According to HSE06-D3(BJ)//r2SCAN+rVV10, the reaction Si-H* + SiMe3(NMe2) → Si-SiMe3* + HNMe2 (ligand exchange on a hydrogen-ended surface) on 4H-SiC(0001), with one H on each top Si atom (0.98 nm² surface cell) (remark: not checked against measurements; on the hexagonally stacked one of this polytype's two terraces) has a binding energy before reaction (negative if bound) of -0.56 eV, an energy of the separated products relative to the separated reactants of 0.52 eV, an E<sub>rxn</sub> with the gaseous product still adsorbed, relative to the separated reactants of 0.17 eV and a desorption energy of the gaseous product of 0.35 eV. At the DFT (r2SCAN) level, a Zn atom (bonded to 4 O; 3.97 Å from the defect) at an O vacancy holding one H (charge +1; as H on metal; the missing O was bonded to 1 In, 1 Ga and 2 Zn; nearest metals Ga at 2.0 Å, Zn at 2.2 Å, Zn at 2.4 Å, In at 3.0 Å and Ga at 3.1 Å) in amorphous InGaZnO4 (remark: not checked against measurements; a learned potential made the glass; without the cell's charged background, about 0.2 eV higher per unit of positive charge; with the core hole its sign may differ) shows an initial-state chemical shift of the Zn 1s binding energy from its mean in the defect-free film of -0.23 eV and a Zn 1s binding energy shift without final-state effects, relative to the same atom in the absence of the defect of 0.27 eV. At the harmonic transition-state theory on r2SCAN+rVV10//rev-vdW-DF2 level, the transfer of one iodine atom from adsorbed MoI<sub>2</sub> to the Mo/N-terminated β-Mo<sub>2</sub>N(001) surface to leave adsorbed MoI (remark: the same calculation in rev-vdW-DF2 missed its lab check on barriers; the program warned about an electronic state) shows a log10 k<sub>f</sub>(200 °C) in s⁻¹ of 11.3, a log10 k<sub>f</sub>(300 °C) in s⁻¹ of 11.5 and a log10 k<sub>f</sub>(400 °C) in s⁻¹ of 11.6. At the PBEsol on HSE06 geometries level, the model's only O atom bonded to four In in the amorphous InGaZnO4 in a stack of amorphous SiO2 on amorphous InGaZnO4 (model 2) (remark: atoms' shifts narrowly missed their lab check; one small model of the interface) shows an initial-state O 1s BE shift vs. the mean BE inside a-InGaZnO<sub>4</sub> of 0.18 eV. At the optB88-vdW//rev-vdW-DF2 level, Ru(CH<sub>3</sub>C(CH)C(CH<sub>2</sub>)CH<sub>3</sub>)(CO)<sub>3</sub>(ads) → Ru(CO)<sub>3</sub>(ads) + CH<sub>3</sub>C(CH)C(CH<sub>2</sub>)CH<sub>3</sub>(ads) on Ru(10-11) (remark: this method puts whole depositions too far uphill; a ligand is bound by another atom than usual) shows a reaction energy for separately adsorbed reactants and products of -0.14 eV. According to PBEsol (partly with r2SCAN force constants) + T-matrix and Boltzmann transport, a Si-on-Ge substitution in tetragonal germanium dioxide (neutral charge state, defect density 1×10²⁰ cm⁻³) (remark: the same calculation in r2SCAN missed its lab check) has an average inverse phonon lifetime due to defects at 1.5 THz of 0.13 ns⁻¹, an average inverse phonon lifetime due to defects at 2 THz of 0.36 ns⁻¹, an average inverse phonon lifetime due to defects at 3 THz of 1.6 ns⁻¹, an average inverse phonon lifetime due to defects at 4 THz of 6.8 ns⁻¹, an average inverse phonon lifetime due to defects at 6 THz of 38 ns⁻¹ and an average inverse phonon lifetime due to defects at 8 THz of 51 ns⁻¹. At the DFT (r2SCAN) level, the recoil ejection of SiF2 from the surface of α-quartz SiO2(0001) with 9.7 geminal silanols per nm², then modified (OH replaced by F: 6.3 per nm²) (entire SiF<sub>2</sub> fragment knocked perpendicularly away from the surface, initially held by 2 Si–O bonds with its Si atom 1.28 Å lower than the highest atom, lateral cell area 1.44 nm², 0 K) (remark: not checked against measurements) shows a neutral SiF<sub>2</sub> removal energy at frozen geometry of 10.50 eV. At the RPBE//r2SCAN+rVV10 level, the reaction Ni(NMe2)* + Cl* + HNMe2(g) → Ni(NMe2)2* + HCl(g) at a top Ni atom (originally bonded to 5 Cl) on NiCl<sub>2</sub> (10-14) (1.44 nm² surface cell) (remark: not checked against measurements; its electronic state is in doubt) shows a ligand uptake energy (negative = exothermic) of 1.27 eV. According to RPBE//rev-vdW-DF2, the cleavage of HCl* to Cl* + H* on Ir(111) with a preadsorbed O adlayer of areal density 5.8 nm⁻² (surface cell area 1.03 nm²) (remark: any barrier to entering the layer is left out) has an energy of the activated complex relative to the reactant in the gas phase of 0.29 eV. According to r2SCAN+rVV10//rev-vdW-DF2, the elementary step SiH<sub>2</sub>I<sub>2</sub>* → SiH<sub>2</sub>I* + I* on the Ni-terminated (100) surface of δ-Ni<sub>2</sub>Si (axes b < a < c) (remark: the same calculation in rev-vdW-DF2 missed its lab check; an adsorbate has partly split; it probably has a faster way to split) has a barrier height from the adsorbed reactant to the transition state of 0.34 eV. According to HSE06 ΔSCF, an O atom (bonded to 3 Al at 1.80 to 1.90 Å; 1.9 Å from the defect's centre; 3.8 Å into the amorphous Al2O3 from the interface) at an O vacancy (charge +2; 5.1 Å into the amorphous Al2O3 from the interface) in a stack of all-amorphous Al<sub>2</sub>O<sub>3</sub>-on-InGaZn<sub>4</sub>O<sub>7</sub> stack (remark: atoms' shifts narrowly missed their lab check; one small model of the interface; includes a wider rearrangement of the stack) has an E<sub>B</sub>(O 1s, with defect) − E<sub>B</sub>(O 1s, same atom without defect) of 2.04 eV. At the HISS level, H_i point defect near the interface of a-Al<sub>2</sub>O<sub>3</sub> on a-In<sub>3</sub>GaZn<sub>2</sub>O<sub>8</sub> (z = 2.1 Å into a-In<sub>3</sub>GaZn<sub>2</sub>O<sub>8</sub> (z = 0 at interface 1), nearest bonded atoms 1 O at q = +1, 1 In and 1 Zn at q = -1) (remark: one site in one model; one charge is only metastable; the glass itself may hold the carrier; includes a wider rearrangement of the stack; the same calculation in HSE06 missed its lab check) shows an E<sub>t</sub> − E<sub>v</sub> (+1/-1), a-In<sub>3</sub>GaZn<sub>2</sub>O<sub>8</sub> of 3.91 eV. At the r2SCAN+rVV10 level, the reaction Si-CH3 + H2O → Si-OH + CH4 of one molecule with one Si-CH3 bond in methylated silica glass (SiCOH) with equal numbers of methyl groups and Si atoms (simulation cell Si<sub>22</sub>C<sub>22</sub>O<sub>33</sub>H<sub>66</sub>) (for one representative 1.84 Å Si–C bond, attacked Si coordinated by 3 O and 1 C, leaving C by 3 H and 1 Si, at 109°, 112° and 112° to the breaking bond) (remark: the glass is a bond-switching model) shows a ΔE<sub>ZPE</sub> (free gas + empty glass → pre-reactive complex) of 0.11 eV, a ZPE correction to the barrier measured from the separated reactants (free gas and empty glass) of -0.02 eV and a ΔZPE of reaction (free gas + empty glass → reacted glass + gas-phase by-product) of 0.03 eV. At the r2SCAN-D4//ωB97X-D3(BJ) level, the association complex formed by Rh(CH<sub>2</sub>CHCH<sub>2</sub>)<sub>3</sub> and AlH<sub>3</sub> in the gas phase before they exchange ligands to yield RhH(CH<sub>2</sub>CHCH<sub>2</sub>)<sub>2</sub> and AlH<sub>2</sub>(CH<sub>2</sub>CHCH<sub>2</sub>) (singlet state) (remark: not checked against measurements) shows an enthalpy minus the summed enthalpies of the isolated reactants, all at 298 K of -61.5 kJ mol⁻¹. According to B2GP-PLYP-D3(BJ)//ωB97X-D3(BJ), the gas-phase dissociative electron attachment e⁻ + ZrMe(OMe) → ZrMe⁻ + OCH3 (remark: not checked against measurements; a ground state's spin is unsure; spin-contaminated) has a thermochemical reaction threshold ΔE(0 K) of 4.49 eV. At the PBEsol on r2SCAN geometries level, the recoil ejection of Au from the surface of pristine Au(111) (kick along the outward normal to the Au atom, which has 9 Au-Au bonds to the surface and is outermost, 0.87 nm² cell at 0 K) (remark: the same calculation in r2SCAN missed its lab check on differences between elements' cohesive energies) shows a ΔE for removal of neutral Au to infinity (all atoms frozen) of 4.60 eV.